formula, space group, system, theory, result, observed
α-sodium monouranate, -, -, r2SCAN meta-GGA, theoretical density 5.97 g/cm3; decomposition energy (negative if stable) -28 meV/atom; cohesive energy Ec 5.53 eV/atom, Na2UO4 (phase not stated): density = 5.51 g/cm³
Ta2Ni9Cu, P4/mmm, (113) surface, r2SCAN meta-GGA, vacuum work function 4.94 eV, -